formula  space group  system  theory  remark  near-Fermi-level density of states (DOS, window half-width ≈ 0.2 eV) [states/eV per atom]
rhombohedral Sc2Si3Ge  No. 166  cell parameters taken from Sc2Al3Ge  LDA  doubtful  0.908